Computed values

Q: What does DFT-PBE give for rhombohedral TaSi4C5 (R3m, no. 160)?
A: The DOS within ~0.2 eV of EF is 0.244 states/eV per atom.